silicon (Fd-3m), substitutional Mn on the Si site at the 90° Shockley partial dislocation, Burgers vector 1/6⟨112⟩, line along ⟨110⟩, glide plane (111), core structure: glide set, with the single-period reconstruction, one defect per 15.4 Å of line; HSE06 on r2SCAN geometries (remark: not checked against measurements); ground-state charge of the core-segregated defect with EF at the middle of the band gap: 0.00 e; lowest-formation-energy charge state in the bulk crystal, EF at midgap: 0.00 e; charge transition level ε(0/-1) at the dislocation core, relative to the bulk VBM: 0.65 eV; +1/0 charge-state transition energy in the bulk crystal, away from the dislocation, referenced to the bulk valence band edge: 0.26 eV; 0/-1 charge-state transition energy in the bulk crystal, away from the dislocation, referenced to the bulk valence band edge: 0.61 eV; -1/-2 charge-state transition energy in the bulk crystal, away from the dislocation, referenced to the bulk valence band edge: 1.00 eV
silicon carbide (P6_3mc), Ta substituting for Si at the C-core basal-plane 30° Shockley partial, 4H polytype, Burgers vector 1/3⟨1-100⟩, line along ⟨11-20⟩, glide plane (0001), core structure: glide set, with its core atoms paired along the line, one defect per 12.3 Å of line; HSE06 on r2SCAN geometries (remark: not checked against measurements); ground-state charge of the core-segregated defect with EF at the middle of the band gap: 1 e; lowest-formation-energy charge state in the bulk crystal, EF at midgap: 1 e; charge transition level ε(+1/0) at the dislocation core, relative to the bulk VBM: 1.72 eV; charge transition level ε(0/-1) at the dislocation core, relative to the bulk VBM: 1.80 eV; +1/0 charge-state transition energy in the bulk crystal, away from the dislocation, referenced to the bulk valence band edge: 2.51 eV; 0/-1 charge-state transition energy in the bulk crystal, away from the dislocation, referenced to the bulk valence band edge: 3.13 eV